DFT results

[r2SCAN] Ag2CdHg3Ga2S8 (P1), at 8 GPa: calculated Eg^dir = 1.267 eV
[r2SCAN] YSc2InC (P4/mmm): C33 = 214.6 GPa, C44 = 72.09 GPa, polycrystalline Poisson's ratio ν (Hill average) = 0.173, longitudinal wave speed cL in a polycrystal = 6.389 km/s, transverse sound velocity vt of the polycrystalline aggregate = 4.019 km/s, Debye temperature ΘD from the average sound velocity = 481.6 K
[SevenNet-0 (machine-learned potential)] tetragonal LaS4V (I41/a): formation energy = -1.24 eV/atom
[r2SCAN] rhombohedral Cm3CdO4 (R-3m): bulk modulus B = 130 GPa